Simulation summary

[MACE-MPA-0 (machine-learned potential)] Cl1 H1 Na2 O1 (#11): ΔE_f = -1.6 eV per atom
[HSE06 hybrid DFT] Ru3Al5 (Cmm2) (remark: doubtful: it includes the strain energy of another functional's geometry): ΔE_f = -0.6 eV per atom